First-principles data

| Formula | Space group | System | Theory | Result |
|---|---|---|---|---|
| Ta₂VC₂ | - | (11-20)-oriented film, about 9 Å thick (on the ordered crystal's own axes) | PBEsol | theoretical band-gap energy 0.00 eV |
| SrCuGaSi₂ | I-4m2 | neutral Ga monovacancy (VGa), 25-atom cell | HISS | DOS near E_F (about ±0.4 eV) 0.199 states/eV per atom |